First-principles data

Within PBEsol, orthorhombic BaHLi2P [Cmcm, No. 63] is found to have an electron band mass of 0.40 m0.

Within r2SCAN, Ga4TiO8 [C2/m] is found to have an electron band mass of 1.06 m0.

Within HSE06, delafossite YCuO2 [R-3m] (+1% biaxial strain in the (0001) plane) is found to have an electron band mass of 0.67 m0.

cubic Ge5N8Sn [F-43m, No. 216] was studied in r2SCAN, where its electron band mass equals 0.18 m0.

Within r2SCAN, monoclinic SiO2 (silicon(IV) oxide) [P2_1, No. 4] (applied [100]–[010] shear of +4.5%) is found to have an electron band mass of 0.55 m0. In the lab, SiO2 (amorphous) shows an electron mass of 0.5 m_e (film, tunnelling effective mass, thermally grown thin oxide, Fowler-Nordheim tunnelling).

triclinic C5H13N3O3 [P-1, No. 2] was studied in r²SCAN+rVV10 (remark: doubtful), where its electron band mass equals 6.49 m0.

Within r2SCAN, orthorhombic CdZrF6 (cadmium hexafluorozirconate) [Cmme, No. 67] is found to have an electron band mass of 0.68 m0.

cubic perovskite rubidium tantalate (constrained to the KTaO3 lattice) was studied in r²SCAN+SOC, where its electron band mass equals 0.40 m0.

3R-CCl2Lu2 (+2% [1-100] uniaxial strain) was studied in r²SCAN+D3(BJ) (remark: doubtful), where its electron band mass equals 0.50 m0.

triclinic Cl5GaH2 [P1, No. 1] was studied in LDA, where its electron band mass equals 0.93 m0.

Ba3SrTa2O9 [P63/m] (+1.6% biaxial strain in the (0001) plane) was studied in PBEsol, where its electron band mass equals 1.14 m0.

Within mTASK, B6As5Sb [Cm] (on the lattice of B6P5Sb) (remark: doubtful) is found to have an electron band mass of 0.26 m0.

Within r²SCAN+rVV10, epsilon-molybdic anhydride (applied [100]–[010] shear of +1.5%) (remark: doubtful: two programs disagree under rev-vdW-DF2) is found to have an electron band mass of 1.07 m0.

rhombohedral BiCs6SbSe6 [R3m, No. 160] was studied in LDA, where its electron band mass equals 0.48 m0.

monoclinic PtSe8Sn2Zr [P2/m, No. 10] was studied in BEEF-vdW, where its electron band mass equals 0.52 m0.

Within r2SCAN, Li2O8IBr [I-4m2] is found to have an electron band mass of 0.86 m0.